First-principles data

According to r2SCAN on HSE06 geometries, a substitutional aluminum dopant adjacent to iron at an interstitial site (Al_Si–Feᵢ) in Si-I (charge +1, spin 2, about Cs symmetry, nucleus: Si with 4 Si at 2.34 to 2.36 Å, 4.81 Å from the atom with the most spin, mean of 2 alike) has a net spin on the atom (in its Voronoi cell) of 0.036 electrons.